{"formula": "Ba3Sr3Ag2Zn", "sg": "Amm2, orthorhombic", "xc": "r2SCAN", "density of states at the Fermi energy [per eV per atom]": 0.83}
{"formula": "RaCl2·H2O", "sg": "Pnma, orthorhombic", "xc": "r2SCAN", "nearest-neighbour O–H distance [Å]": 0.97, "nearest-neighbour H–Cl distance [Å]": 2.20, "nearest-neighbour Ra–O distance [Å]": 2.93}
{"formula": "AgCu5Cl12", "sg": "P-1, triclinic", "xc": "r2SCAN+U+rVV10", "distance to the convex hull [meV atom⁻¹]": 19, "mass per unit volume [g cm⁻³]": 3.69}
{"formula": "Ca3Au2Zn3", "sg": "Cmcm", "xc": "r2SCAN", "ρλ along the worst axis [×10⁻¹⁶ Ω m²]": 40.2}
{"formula": "La2AgInS5", "sg": "Cmc21, orthorhombic", "xc": "r2SCAN", "bulk/shear modulus ratio": 2.45, "longitudinal elastic wave velocity (v_l) [km s⁻¹]": 4.35, "speed of sound (transverse waves) [km s⁻¹]": 2.24, "average sound velocity [km s⁻¹]": 2.51, "T_D [K]": 264, "κ_min [W m-1 K-1]": 0.61}
{"formula": "LiBaPO4", "sg": "P63", "xc": "r2SCAN", "n-type DOS effective mass [m₀]": 0.58, "N_c at 300 K [per cm³]": 1.1e+19, "energy difference between the first and second conduction bands [eV]": 1.01, "hole mass [m₀]": 7.3, "effective hole mass for density of states calculations [m₀]": 16, "effective DOS N_v (T = 300 K) [per cm³]": 1.6e+21}
{"formula": "Zr3Pd2", "sg": "P4/mbm, tetragonal", "xc": "r2SCAN", "Fermi-level DOS projected onto Zr 4d orbitals (per eV per Zr atom)": 1.09, "Fermi-level DOS projected onto Pd 4d orbitals (per eV per Pd atom)": 0.17}
{"formula": "CaNiRh2B", "sg": "P4/mmm, tetragonal", "xc": "r2SCAN", "interband ε_2 averaged over 800–2500 nm": 23}